First-principles data

We ran ωB97M-V/C-PCM//B3LYP-D4 on aqueous-phase oxidation by peroxyacetic acid of the Si-Si bond in silicon modeled as a SiH2(OH)-SiH3 cluster (stepwise oxidative pathway, 1 M etchant, 3 added explicit waters) (remark: this method missed its lab check) and found that its Gibbs free energy of activation ΔG‡ at 25 °C for the greatest climb from the reactants or any previously reached minimum is 91.7 kJ/mol and its log10 of the reaction rate per bond in 1/s from the Eyring equation at 25 °C with 1 M etchant is -3.3.
When Ge on Si's site in alpha-quartz SiO2 in P3221 (charge -1, spin 1/2, about C1 symmetry, nucleus: Si with 4 O at 1.60 to 1.64 Å, 2.97 Å from the atom with the most spin) is calculated with PBEsol on HSE06 geometries (remark: a lower, rearranged state exists), the net unpaired spin inside the atomic Voronoi polyhedron is 0.006 electrons.